{"formula": "CoCrIr2", "sg": "Pmmn", "xc": "PBEsol", "E_form [eV atom⁻¹]": -0.20}
{"formula": "HfMnSb2", "sg": "P-3m1", "xc": "PBEsol", "E_form [eV atom⁻¹]": -0.23}
{"formula": "InSn3Te4", "sg": "P4/mmm", "xc": "r2SCAN", "E_form [eV atom⁻¹]": -0.29}
{"formula": "lithium calcium silicate", "sg": "I-42m", "xc": "HSE06", "E_form [eV atom⁻¹]": -2.78}
{"formula": "Ba3Si2As4", "sg": "C2/c", "xc": "r2SCAN+rVV10", "E_form [eV atom⁻¹]": -1.00}
{"formula": "BiIn8P7", "sg": "F-43m", "xc": "r2SCAN+rVV10", "E_form [eV atom⁻¹]": -0.27}
{"formula": "Ni4ScSi", "sg": "Cmmm", "xc": "r2SCAN", "E_form [eV atom⁻¹]": -0.58}
{"formula": "RbSi2O4(OH)", "sg": "C2/m", "xc": "r2SCAN", "E_form [eV atom⁻¹]": -2.58}
{"formula": "FeS8Ta4", "sg": "P63/mmc", "xc": "r2SCAN", "E_form [eV atom⁻¹]": -1.18}
{"formula": "CaV2O4", "sg": "I41/a", "xc": "r2SCAN", "E_form [eV atom⁻¹]": -2.80}
{"formula": "barium orthothiophosphate", "sg": "P-3m1", "xc": "r2SCAN", "E_form [eV atom⁻¹]": -1.49}
{"formula": "MnTa2", "sg": "I4/mmm", "xc": "r2SCAN", "E_form [eV atom⁻¹]": -0.07}
{"formula": "Al5CuS8", "sg": "F-43m", "xc": "r2SCAN", "E_form [eV atom⁻¹]": -1.18}
{"formula": "barium metasilicate", "sg": "Pnma", "xc": "r2SCAN+rVV10", "E_form [eV atom⁻¹]": -3.27, "measured": "BaSiO3 (P212121): formation enthalpy = -1623.6 kJ/mol (298 K)"}
{"formula": "Nb2O4Sr", "sg": "Pbcm", "xc": "r2SCAN", "E_form [eV atom⁻¹]": -2.90}
{"formula": "LaPd5Sb", "sg": "R-3", "xc": "r2SCAN+rVV10", "E_form [eV atom⁻¹]": -0.69}
{"formula": "struvite-(K) (KMgPO4·6H2O)", "xc": "r2SCAN+rVV10", "E_form [eV atom⁻¹]": -1.56, "measured": "formation enthalpy = -3724.3 kJ/mol for KMgPO4(H2O)6, or -1.544 eV/atom (298 K)"}
{"formula": "C6TiV5", "sg": "C2/m", "xc": "r2SCAN", "E_form [eV atom⁻¹]": -0.61}
{"formula": "B2CoW2", "sg": "Immm", "xc": "PBEsol", "E_form [eV atom⁻¹]": -0.53}
{"formula": "(NH4)2Ni(H2P2O7)2·2H2O", "sg": "P-1", "xc": "r2SCAN+U+rVV10", "E_form [eV atom⁻¹]": -1.49}
{"formula": "rhombohedral Fe7Th2", "sg": "R-3m", "xc": "r2SCAN", "E_form [eV atom⁻¹]": 0.04}
{"formula": "Ga3N4Y", "sg": "Cm", "xc": "r2SCAN", "E_form [eV atom⁻¹]": -0.76}
{"formula": "GaGe2Na5", "sg": "P21/m", "xc": "r2SCAN", "E_form [eV atom⁻¹]": -0.20}
{"formula": "nickel", "xc": "r2SCAN", "E_form [eV atom⁻¹]": 0.00}